Calculated properties

NaTlTeCl₆ (#163) by r2SCAN+rVV10 => formation enthalpy -1.2 eV per atom